DFT results

MgCd2S3 (space group P-3m1) | DFT (PBEsol) (remark: without LO-TO splitting) | highest Γ-point phonon frequency: 316 1/cm
Ni6Ge2Si (space group P-6) | HSE06 hybrid DFT (remark: doubtful: it relaxed to a cell whose proportions differ from the given one's by over 8%) | calculated band gap: 0.00 eV
AuPd<sub>3</sub> (space group I4/mmm) | r²SCAN+SOC | calculated band gap: 0.00 eV
CoMo<sub>4</sub>Si (space group I422) | HSE06 hybrid DFT | DOS near E<sub>F</sub> (about ±0.2 eV): 0.708 states/eV per atom